DFT results

According to DFT (LDA), gamma-Zn3P2O8 (under uniaxial strain of +1% in the [010] direction) has a conduction-band effective mass of 0.42 mₑ.
According to MS2, Ca2N in R-3m (at 4.5 GPa) has a density of electronic states g(E) within roughly 0.2 eV on either side of the Fermi level of 0.330 states/eV per atom and a Fermi velocity averaged over the Fermi surface of 4.182 10⁵ m/s.
At the DFT-r2SCAN level, monoclinic Co2GeSi in P21, No. 4 (+2.4% [001] uniaxial strain, lateral dimensions fixed) shows a lowest q = 0 optical phonon frequency ν_opt (minus sign if imaginary) of 113.4 1/cm.
According to DFT-r2SCAN, trigonal Ga3AlN3Sb in P3m1, No. 156 has a density of electronic states g(E) within roughly 0.2 eV on either side of the Fermi level of 0.141 states/eV per atom.
According to DFT-PBEsol, rhombohedral CoNiSi2Ge2 in R-3m, No. 166 has a N(E_F) of 0.213 states/eV per atom.
According to DFT-r2SCAN, monoclinic In4GaAlN6 in Cm, No. 8 (-3.6% [100] uniaxial strain, lateral dimensions fixed) has a conduction-band effective mass of 0.12 mₑ.
At the revTPSS level, KCaCO3F in P-6m2 (+2% biaxial strain in the (0001) plane) shows a conduction-band effective mass of 0.60 mₑ.
According to DFT-PBEsol, rhombohedral Si3Ge3N8 in R3, No. 146 (under uniaxial strain of +3% in the [0001] direction) has an a of 9.351 Å, a c-axis lattice parameter of 5.950 Å, a ρ of 4.579 g/cc, an average nearest-neighbor distance ⟨d_NN⟩ of 1.777 Å, a d_min(Si–first shell) of 1.751 Å and a longest Si–neighbour distance in the first coordination sphere of 1.790 Å.